First-principles data

Ni3Sn2Sb2 (space group Cm), (010) surface, 6.0 Å film | r2SCAN+rVV10 | work function: 4.59 eV
germanium carbide (GeC) (space group P-6m2), (11-20) surface plane, 8.0 Å film | SG4 | work function: 4.70 eV
As4LaY3 (space group Cmmm), neutral As self-interstitial (As_i), 48-atom cell | HSE | density of states within about 0.4 eV of the Fermi level: 0.097 states/eV per atom
α-diarsenic tritelluride, Lu dopant on a Te site (LuTe) (site 3 of 3), 1 in 18 | vdW-DF2 (remark: doubtful: it includes the strain energy of another functional's geometry) | substitution energy: -1.45 eV